* a-InGaZnO4, O atom (neighbours Ga at 1.92 Å (which has 4 O), Ga at 1.94 Å (4 O), Zn at 1.99 Å (5 O), In at 2.28 Å (6 O); 2.47 Å from the defect) at an O vacancy (charge +2; the missing O was bonded to 2 In and 1 Ga; nearest metals Ga at 2.4 Å, In at 2.5 Å, In at 2.5 Å, Ga at 3.0 Å and Zn at 3.1 Å): HSE06 on r2SCAN geometries (remark: such values missed their lab check; a learned potential made the glass) ¹⁷O C_Q -2.86 MHz, η_Q 0.82